Simulation summary

PET-MAD (a learned potential) run on C atom jumping along Si(0)–Si(III)–O in Si(110)/SiO2 interface model A (entry 8, Si–Si = 2.34 Å, Si–O–Si = 134°) at strain ε = +4.0% finished: form. energy w.r.t. the atom in c-Si = 0.843 eV, hop reaction energy (E_FS − E_IS) = 3.27 eV